Calculated properties

1. MoS2, ultrathin sheet: BLYP ionization energy 5.62 eV
2. ordered GeS0.5Se0.5, ultrathin sheet, biaxial in-plane strain ε = +2%: PBE (remark: doubtful) ionization energy 4.66 eV
3. GeSb2Te4, ultrathin sheet, lattice parameters set to SnSb2Te4 values: HSE03 ionization energy 5.14 eV
4. ordered GaTe0.25Se0.5S0.25, ultrathin sheet: HSE06 (remark: doubtful) ionization energy 6.01 eV